Ir2HfSc in No. 65
functional: mBEEF
electronic DOS in a window of about ±0.2 eV centered on the Fermi energy: 0.438 states/eV per atom
mean carrier speed at the Fermi energy: 5.602 10⁵ m/s

L10 PtV, +1% biaxial strain in the (001) plane
functional: DFT-LDA
electronic DOS in a window of about ±0.2 eV centered on the Fermi energy: 0.770 states/eV per atom
mean carrier speed at the Fermi energy: 4.161 10⁵ m/s